Computed values

DFT-PBEsol gives IrP2Y (space group I-4m2) a compression modulus of 146 GPa. rVV10 predicts that ordered ZrS0.75Se0.25Te (space group P3m1) has a compression modulus of 32 GPa. DFT-PBEsol gives TiZn5 (space group Cmmm) a compression modulus of 107 GPa. PET-OMAD-S (machine-learned potential) predicts that AgCa2InSe4 (space group I-42m) has a compression modulus of 40 GPa. DFT (r2SCAN) gives AgGeNS (space group C2/c) a compression modulus of 36 GPa. DFT-PBEsol predicts that AsCs (space group Cmcm) has a compression modulus of 14 GPa. PET-OMAD-S (machine-learned potential) gives CdN2Si (space group I-42d) a compression modulus of 180 GPa. MACE-MPA-0 (machine-learned potential) gives FeHfIrTl (space group F-43m) a compression modulus of 161 GPa. SevenNet-l3i5 (machine-learned potential) predicts that PdSrZn4 (space group P-6m2) has a compression modulus of 65 GPa. DFT-PBEsol predicts that Ag4GeZn2 (space group Cmmm) has a compression modulus of 96 GPa. MACE-MPA-0 (machine-learned potential) predicts that CuLaSb (space group I4_1md) has a compression modulus of 67 GPa. MACE-MPA-0 (machine-learned potential) gives Mn4Zn3GaGe4 (space group Amm2) a compression modulus of 83 GPa.